Calculated properties

## non-crystalline SiO2 with 1 mol of OH per 6 mol of Si (simulation cell Si36O75H6), reaction Si-OH + NH3 → Si-NH2 + H2O of one molecule with one Si-OH bond, at one 1.61 Å bond picked as typical, with the attacked Si bonded to 4 O, and the leaving O to 1 H and 1 Si at an angle of 123° to the bond, at the transition state
r2SCAN+rVV10 results
remark: the glass is a bond-switching model
atoms-in-molecules (AIM) charge on the Si undergoing attack: 3.24 e
leaving O Bader charge: -1.32 e
Bader charge of the molecule-derived N: -1.56 e
QTAIM charge of the transferred H atom: 0.57 e

## alpha-gallium(III) nitride, germanium-on-gallium substitution complexed with hydrogen in an interstitial position, total magnetization (μB): 1 for q = +1, 0 for q = 0, metastable minimum for q = +1
DD-r2SCAN results
remark: one charge is never the lowest (negative U); the pair isn't bound at some charges; such values missed their lab check
vertical emission energy for recombination of a conduction band electron with the defect in charge state +1: 0.85 eV
vertical photoionisation energy for electron release from charge state 0: 3.21 eV
vertical emission energy for recombination of a valence band hole with the defect in charge state 0: 0.48 eV
vertical valence-band-to-defect transition energy, initial charge +1: 2.84 eV

## gas-phase dissociative ionization e⁻ + Ta(O)Me → TaO⁺ + CH3 + 2 e⁻
r2SCAN-D4//ωB97X-D3(BJ) results
remark: not checked against measurements
thermochemical threshold at 0 K: 10.50 eV

## Si(nPr)(OMe)3 adsorbed on hydroxylated monoclinic HfO2(-111), with 2.3 terminal OH and 2.3 bridging OH per nm², coverage 0.76 per nm², intact
RPBE-D3//r2SCAN+rVV10 results
remark: not checked against measurements
ΔE_ads (negative means binding): -1.63 eV